DFT results

NiBi₃ (Pnma) / DFT-r2SCAN / atomic volume: 27.6 Å^3/atom
tetragonal zirconia, start: r²SCAN / G₀W₀@r2SCAN / lowest direct QP gap from one-shot GW starting from r2SCAN: 6.13 eV / direct QP gap minus fundamental QP gap (G_0W_0 from r2SCAN): 0.12 eV [measured: ZrO2 (tetragonal, P42/nmc): smallest direct gap 5.87 eV (film, nanostructure, 5 nm layers in Al2O3 nanolaminate, Al2O3 absorption subtracted, optical transmission and reflection)]
Si₂H₆S (P4₂nm) / r2SCAN+D4 / ΔEf: -0.12 eV per atom
Eu₂OsH₆ (P6₃mc) / DFT-r2SCAN / largest local moment: 6.78 Bohr magnetons / magnetic polarization J: 1.60 T / lowest energy among non-FM spin configurations, referenced to FM: 14 meV per magnetic atom